Computed values

With HSE, we obtain for BeHg3S4 (I-42m) a calculated minimum direct band gap of 1.38 eV and a calculated electronic band gap Eg with SOC included of 1.37 eV.
With HSE, we obtain for MoYO3 (Pnma) a calculated minimum direct band gap of 2.70 eV and a crystal density of 6.40 g/cc.
Calculations on ordered Hg0.2Cd0.8S (R3m) with HSE yield a calculated minimum direct band gap of 1.51 eV and a calculated electronic band gap Eg with SOC included of 1.50 eV.
With HSE, we obtain for MnNbOF5·4H2O (P21) a calculated minimum direct band gap of 3.41 eV.